DFT results

GaSbTe3, ultrathin sheet; PBE; work function Φ 5.00 eV
VSSe, ultrathin sheet, +0.5% biaxial strain in its plane; PBEsol; work function Φ 5.22 eV
CoCrS2Cl2, sheet; PBEsol (remark: doubtful); work function Φ 5.85 eV
Ta4SeTe, sheet; PBE; work function Φ 3.77 eV
ordered W0.5Mo0.5O3, ultrathin sheet; PBEsol (remark: doubtful); work function Φ 7.94 eV
CoSb2S4, sheet; PBE; work function Φ 4.79 eV
PdTaNbS6, ultrathin sheet; r2SCAN+rVV10; work function Φ 5.61 eV
ZrTe5, sheet, +1.6% biaxial strain in its plane; r²SCAN; work function Φ 4.58 eV
MoZrS4, ultrathin sheet, on the lattice of MoReS4; rSCAN; work function Φ 6.19 eV
TaMoSe4, ultrathin sheet; RPBE; work function Φ 5.41 eV
WNbSSe3, ultrathin sheet; PBEsol (remark: doubtful); work function Φ 5.44 eV
NbMoTe4, ultrathin sheet; PBEsol; work function Φ 4.88 eV